Calculated properties

compound, symmetry, theory, largest atomic magnetic moment [μ_B], Js [T], FM stabilisation energy against the most favourable competing order [meV per magnetic atom]
TiTaO4, I41/a, r2SCAN+U, 0.69, 0.00, -2